Calculated properties

crystal & symmetry & case & method & DOS near E$_{F}$ (about ±0.2 eV) [states/eV per atom] \\
\hline
Ru$_{2}$IrCo(100) slab & I4/mmm & 5.6 Å thick film & DFT-LDA & 1.747 \\